DFT results

r2SCAN gives an O atom (bonded to 3 In and 1 Ga at 2.03 to 2.26 Å) in amorphous In-Ga-Zn oxide (In:Ga:Zn = 3:1:1) (defect-free, quenched sample 6) (remark: such values missed their lab check; a learned potential made the glass) a quadrupole coupling C_Q of ¹⁷O of -1.28 MHz and a field-gradient asymmetry η of 0.85.

HISS predicts that a Ga vacancy with added 2 H near the interface of pseudomorphic Al0.25Ga0.75N on GaN(0001) (4.2 Å into the Al0.25Ga0.75N from interface 1, the Ga face, (0001), of GaN against Al0.25Ga0.75N) (remark: one site in one model; shallow levels aren't counted; a broken-symmetry spin state) has a stable charge with the Fermi level at the VBM of GaN of 1 e and a stable charge with the Fermi level at the CBM of GaN of -1 e.

HSE06 on r2SCAN geometries predicts that an O atom (bonded to 2 In and 1 Ga; 3.85 Å from the defect) at an O vacancy (charge +2; the missing O was bonded to 4 In; nearest metals In at 2.0 Å, In at 2.6 Å, In at 2.6 Å, In at 2.7 Å and In at 3.6 Å) in amorphous In-Ga-Zn-O (In:Ga:Zn = 4:1:1) (remark: such values missed their lab check; a learned potential made the glass; includes a lasting rearrangement of the glass) has a quadrupole coupling C_Q of ¹⁷O of 6.24 MHz.

r2SCAN+rVV10 gives a free-standing (-101) slab of monoclinic (P21/c) HfO2 with 8 cation layers (each surface carrying 3 added H2O per 35 Å²) (remark: not checked against measurements; sensitive to the arrangement of H; the k-mesh can miss a band edge) an ionisation energy (mean of both faces) of 6.34 eV and an electron affinity (mean of both faces) of 1.65 eV.

HSE06+D3(BJ) gives interstitial O near the interface of amorphous HfO2 on monolayer MoS2 (5.5 Å into the amorphous HfO2 from interface 1, bonded to 1 Hf + 1 O at charge +1, bonded to 3 Hf at charge -2, Fermi level at the VBM of monolayer MoS2, against O2 molecules) (remark: one site in one model; includes a wider rearrangement of the stack; the defect moves or rebonds away from this site; its depth differs with its charge; not checked against measurements) a formation energy (charge -1) of 2.23 eV and a formation energy (charge -2) of 3.16 eV.

PW6B95-D3(BJ)//ωB97X-D3(BJ) gives the reactant complex of the gas-phase protolysis Hf(OH)F3 + H2O → Hf(OH)2F2 + HF (singlet) (remark: not checked against measurements) an enthalpy at 298 K relative to the separated reactants of -64.7 kJ/mol.

r2SCAN+rVV10 predicts that one He atom in amorphous GeSe network (guest in the most stable position of one cell, its centre 3.37 Å from the nearest atom of the empty glass, nearest guest–host pair He–Se at 3.42 Å) (remark: not checked against measurements; a learned potential made the glass) has a solution energy (from the free gas, negative if bound) of -0.02 eV and a zero-point correction to the solution energy of 0.02 eV.

r2SCAN gives S migration by the interstitial mechanism in WC (space group P-6m2) (at rest S takes a site of C and pushes that atom out) (remark: not checked against measurements; the small cell strains the saddle, raising its energy; a lower path may have been missed) a migration barrier for diffusion in three dimensions (without zero-point energy) of 5.10 eV and a migration barrier for diffusion in three dimensions (with zero-point energy) of 5.10 eV.

PBEsol ΔSCF on r2SCAN+rVV10 geometries predicts that a Cl atom (bonded to W; Cl-W 2.29 Å) of intact adsorbed WOCl4 on bare α-Al2O3(0001) (coverage 0.73 per nm²) (remark: its lab check passed, but had no case like this; partly dissociated, with a bond stretched by over 18%; at best metastable, as a reacted form is lower; a bond of the surface opens; less sure, as electrons probably drifted into a level that the hole pulls down) has a core-level Cl 2p3/2 binding energy (from the vacuum level of the adsorbate-free surface, calibrated to one measured line) of 204.41 eV.

r2SCAN on HSE06 geometries predicts that the Mg_B-Si_B complex in h-BN (at the measured lattice, charge +1, spin 1/2, about C1 symmetry, nucleus: N with 3 B at 1.44 to 1.45 Å, 2.39 Å from the atom with the most spin) (remark: in a test radical the isotropic part was over 25% off the all-electron value) has an isotropic ¹⁴N hyperfine coupling a of 9.70 MHz and an axial ¹⁴N hyperfine coupling b (A∥ = a + 2b) of 2.77 MHz.

HSE06 gives the Ga_Zn-V_Zn complex in zinc-blende ZnS (space group F-43m) (at the lowest point of the migration energy curve) (remark: not checked against measurements) a lowest principal value of the elastic dipole (positive if it expands the crystal) (charge -1, Fermi level at the valence band top) of -3.9 eV, a middle principal value of the elastic dipole (positive if it expands the crystal) (charge -1, Fermi level at the valence band top) of -3.8 eV and a highest principal value of the elastic dipole (positive if it expands the crystal) (charge -1, Fermi level at the valence band top) of -3.2 eV.

PBEsol on HSE06 geometries gives the S_N-V_N complex in hexagonal GaN (charge +1, spin 1/2, about C1 symmetry, nucleus: Ga with 3 N at 1.93 to 1.95 Å, with the most spin) a quadrupole coupling eQVzz/h of ⁶⁹Ga of 38.5 MHz and a net spin on the atom (in its Voronoi cell) of 0.146 electrons.

RPBE//rev-vdW-DF2 gives the dissociation of adsorbed Mo(NH3)I2 into adsorbed Mo(NH3)I and I on Mo/N-terminated β-Mo2N(001) (remark: this method puts whole depositions too far uphill) a reaction energy (each species adsorbed separately) of -0.24 eV.

ωB97M-V/SMD//B3LYP-D4 gives the third transition state in the aqueous cleavage of the Si-N bond of SiF3-NHCH3 (a cluster model of SiCN) by HF2⁻ (3 further explicit waters, etchant at 1 mol/L, associative path; at this point: Si-F forms) a Si-N Wiberg bond order (bond to the leaving group) of 0.48, an intrinsic atomic orbital charge on the central Si of 2.05 e, an intrinsic atomic orbital charge on the leaving N of -0.64 e and a Si-F Wiberg bond order (forming bond) of 0.04.

HISS gives O on N's site with added H near the interface of Si3N4 on the polar faces of GaN (at a depth of 6.0 Å in GaN, measured from interface 2 between its N face (000-1) and Si3N4) (remark: one site in one model; the same calculation in HSE06 missed its lab check) a transition level above valence band of GaN (+2/0) of 3.09 eV.

HISS predicts that the S_Ge-V_Ge complex in diamond-cubic Ge (space group Fd-3m) (total magnetic moment 0 μB for q = 0 and 1 μB for q = -1) (remark: the spin is unsure) has a mass-weighted displacement ΔQ between the charge states (0/-1) of 3.01 amu^½ Å and a largest displacement of an atom between the charge states (0/-1) of 0.14 Å.

HSE06 gives the C_O-Cu_i complex in quartz (SiO2) (space group P3221) (charge +2, spin 1/2, about C1 symmetry, nucleus: Cu with 2 O at 1.86 to 1.89 Å and 1 C at 2.11 Å, part of the defect, 2.11 Å from the atom with the most spin) (remark: transition-metal guests' couplings missed their lab check; may be spin-contaminated; much of the isotropic part may be the PAW potential's error; the orbital term is left out, and may be large) a principal ⁶³Cu hyperfine value (smallest in size) of 17.4 MHz, a principal ⁶³Cu hyperfine value (middle in size) of 417 MHz, a principal ⁶³Cu hyperfine value (largest in size) of 741 MHz and a core-polarization part of the isotropic ⁶³Cu hyperfine coupling of 154 MHz.

RPBE gives Al_5 on clean C54 TiSi2(001) (most stable configuration found, no reaction with the surface) (remark: the same calculation in r2SCAN+rVV10 missed its lab check; the thin slab distorts; the surface is metastable, as it has a lower form) an energy per atom relative to the bulk metal of 0.00 eV, a binding energy per atom against free atoms (positive if bound) of 3.16 eV and an energy to split into adsorbed clusters of 3 and 2 atoms of 0.26 eV.

r2SCAN on r2SCAN+rVV10 geometries predicts that a free-standing (-111) film of 6 cation layers cut from monoclinic (P21/c) HfO2 (bare, doped with 2 Sm for Hf and 1 O vacancy per 44 Å² cell, dopants in the second cation layer) (remark: not checked against measurements; includes a move of the O vacancy to the surface) has a solution energy (taking up bixbyite Sm2O3 and giving off monoclinic HfO2) of 0.444 eV per Sm and a change on doping in the vacuum-level step (face near the dopants minus far face) of -0.22 eV.

rev-vdW-DF2 on r2SCAN+rVV10 geometries gives the reaction Si-O + H2S → Si-SH + H-O of one molecule with one Si-O bond in H-containing amorphous SiOCN (11 at.% H, simulated as Si40O40N18C10H14) (at a representative 1.66 Å Si–O bond, attacked Si coordinated by 2 O, 1 N and 1 C, leaving O by 2 Si, Si–O–Si angle 120°) (remark: not checked against measurements; the glass is a bond-switching model) an energy of the molecule beside the bond before it reacts (relative to the free gas and the empty glass) of 0.15 eV.

RPBE//rev-vdW-DF2 gives the reaction Co(PF3)3* → Co(PF3)2* + PF3* on Co(0001) (remark: this method puts whole depositions too far uphill; a bond is so stretched that an adsorbate may be little more than its pieces; a ligand is bound by another atom than usual) a reaction energy (each species adsorbed separately) of -0.28 eV.

RPBE on rescaled r2SCAN geometries gives a B_i center in CoSi2 (space group Fm-3m) (host Co forced off its site and replaced there by B, exposed to 1 bar B2H6 + 1 bar H2, compound formation suppressed) (remark: not checked against measurements; the lowest interstitial has a host atom off its site, which may take a high barrier to reach; in the undisturbed crystal it would dissolve less, bind to vacancies much more strongly and perhaps move faster) a log10 of the solubility in B atoms per host atom (100 °C) of -5.0.

PW6B95-D3(BJ)//ωB97X-D3(BJ) predicts that the insertion NiCl2(g) + SiF2(g) → Ni(SiClF2)Cl(g) (remark: the same calculation in ωB97M-V missed its lab check on transition metals' reaction enthalpies; the bond is only partly broken in the product) has a reaction enthalpy at 298 K of -119.9 kJ/mol.

rev-vdW-DF2 gives the band of the Si-H stretch of SiH2 bonded to two O (the lower in wavenumber of 2 such; one mode per cell) at the reacting site after the step O-H* + O-SiH2(NEt2)* → (O)2SiH2* + HNEt2 (earlier: SiH2(NEt2)2 binds at O-H and loses NEt2 as HNEt2) on amorphous InGaZnO4 with 6.9 OH per nm² (1.2 nm² cell) (remark: one small patch, and a learned potential made the glass; the product may have lower forms) a mean length of the stretching bonds of 1.510 Å.

HISS gives extra O atom at an interstitial site near the amorphous HfO2/amorphous InGa3Zn2O8 interface (0.4 Å into the amorphous InGa3Zn2O8 from interface 2, bonded to 1 Ga + 1 Hf + 1 O at charge 0, bonded to 1 Ga + 2 Hf + 1 Zn at charge -2) (remark: one site in one model; the same calculation in HSE06 missed its lab check) a transition level above valence band of amorphous InGa3Zn2O8 (0/-2) of 2.50 eV.

PBE0-D3(BJ) on r2SCAN+rVV10 geometries predicts that the reaction Nb-O + HF → Nb-F + H-O of one molecule with one Nb-O bond in amorphous Nb2O5 network (one typical bond, r = 2 Å, θ(Nb–O–Nb) = 163°, nearest neighbors of attacked Nb: 6 O, of leaving O: 2 Nb) (remark: the same calculation in r2SCAN+rVV10 missed its lab check on reaction energies; a learned potential made the glass; other bonds change too; the search is unsure in glasses with a metal; the attacked bond doesn't fully break) has a reaction energy (from the free gas and the empty glass, negative if favourable) of -0.57 eV.

r2SCAN with half a core hole gives a random O atom in a-InZnO (In:Zn = 1:1) (undefected) (remark: such values missed their lab check; a learned potential made the glass) an onset of the O K-edge absorption (where the cross-section reaches 0.25 Mb, with 1 eV broadening, calibrated to ZnO's measured peak, mean over the 13 sites where it's bonded to 3 In and 1 Zn) of 531.39 eV, an onset of the O K-edge absorption (where the cross-section reaches 0.25 Mb, with 1 eV broadening, calibrated to ZnO's measured peak, mean over the 6 sites where it's bonded to 4 In) of 531.10 eV, an onset of the O K-edge absorption (where the cross-section reaches 0.25 Mb, with 1 eV broadening, calibrated to ZnO's measured peak, mean over the 8 sites where it's bonded to 1 In and 3 Zn) of 531.88 eV, a centroid of the O K-edge absorption (over 528 to 548 eV, with 1 eV broadening, calibrated to ZnO's measured peak, mean over 56 sites) of 538.46 eV, a centroid of the O K-edge absorption (over 528 to 548 eV, with 1 eV broadening, calibrated to ZnO's measured peak, lowest of 56 sites) of 537.55 eV and a centroid of the O K-edge absorption (over 528 to 548 eV, with 1 eV broadening, calibrated to ZnO's measured peak, highest of 56 sites) of 538.99 eV.

HSE06-D3(BJ)//r2SCAN+rVV10 gives the reaction Zn(C2H5)2(g) + H* → ZnC2H5* + C2H6(g) (exchange with a surface group; the molecule's C atom bonds to the surface group's H atom, and the rest of the molecule stays on the surface) at a surface P atom on hydrogen-terminated (001) surface of In0.5Ga0.5P with 2×2 periodicity (each dimer capped by a single H, 1.28 nm² supercell) (remark: its k-points omit Γ, so the gap may be too wide; one random arrangement of the alloy) a lowest unoccupied level of the slab (after the step, with any gaseous product gone, relative to vacuum) of -2.92 eV.

ωB97X-D3(BJ) predicts that the transition state of the gas-phase protolysis Ti(CH3)2Cp2 + HCOOH → Ti(HCOO)(CH3)Cp2 + CH4 (singlet path) has a magnitude of the imaginary frequency of 1077 cm-1 and a total Hirshfeld charge on the first reactant's atoms of 0.35 e.

r2SCAN gives GaAlAs2 (space group P-4m2) with 12.5% of the Ga atoms replaced by Si (1.4×10²¹ cm⁻³) (periodically doped ordered alloy, neutral impurities, r2SCAN cell parameters from before doping, excluding SOC) (remark: not checked against measurements; the sampled k-points may miss some valleys) a Fermi level above the conduction band edge of 0.532 eV.

r2SCAN+rVV10 gives CO2 on θ-TaN(0001) carrying a complete NH overlayer in the lattice sites of the next N layer (adsorbed as the whole molecule, 1.12 per square nanometre) (remark: an idealized termination) a deformation energy of the surface of 0.01 eV, a deformation energy of the adsorbate of 0.00 eV, an interaction energy of the deformed adsorbate and surface of -0.21 eV, a nonlocal dispersion term of the adsorption energy of -0.14 eV, a zero-point energy change on adsorption of 0.01 eV and a highest harmonic wavenumber of the adsorbate of 2401 cm-1.

HSE06 predicts that the Mg_Si-O_C complex in 4H-SiC (space group P63mc) (4H polytype, charge -1, spin 1/2, on the hexagonal site of C and the quasi-cubic site of Si, about Cs symmetry, nucleus: Si with 3 C at 1.84 Å, with the most spin) has a net spin on the atom (in its Voronoi cell) of 0.353 electrons, a net s spin on the atom (in its PAW sphere) of 0.014 electrons, a net p spin on the atom (in its PAW sphere) of 0.156 electrons and a net d spin on the atom (in its PAW sphere) of 0.006 electrons.